Calculations on the chromium oxide CrO3 in Ama2 (under biaxial strain of -0.8% in the (010) plane) with PBE+D3(BJ) yield a calculated E_g (direct) of 1.979 eV. In experiments on unstrained CrO3 (Ama2), the optical gap is 2.0 eV (crystalline).
With r2SCAN, we obtain for the Ir-Cu compound IrCu3 in Cmmm (P = 8 GPa) an average volume per atom of 12.2 Å³/atom.
Calculations on PbVCSn in P3m1 (constrained to the PbSiCSn lattice) with PBEsol yield a calculated energy band gap of 0.00 eV.
Calculations on ordered Mg0.25Zn0.75O in P3m1 ((0001) plane strained biaxially by +1.6%, remaining dimensions unchanged) with PET-OMat-S (machine-learned potential) yield an E(ε) − E(0) of 5.591 meV per atom and a ⟨σ_∥⟩ (tension positive) of 4.409 GPa.